First-principles data

r²SCAN predicts that InAsO$_3$ (Pnma, #62) has an electrons per atom (filled shells, As 4p) of 1.7, a band centre from the valence band top (filled shells, As 4p) of -4.18 eV, an electrons per atom (filled shells, O 2p) of 4.9 and a band centre from the valence band top (filled shells, O 2p) of -3.65 eV.